rhombohedral GeSi6C7 [R3m, #160], keeping the SnSi6C7 lattice; DFT (PBE); average electron effective mass 0.43 m₀
trigonal AlGaN2 [P3m1, #156]; SCAN; average electron effective mass 0.24 m₀